First-principles data

crystal  space group  case  method  remark  maximum zone-center phonon frequency (no LO-TO splitting) [cm⁻¹]
Pd5GaSe  P4/mmm  -  GGA-PBEsol  without LO-TO splitting  225
V5Fe intermetallic  P4/mmm, #123  constrained to the Ta5Fe lattice  r²SCAN  doubtful; without LO-TO splitting  211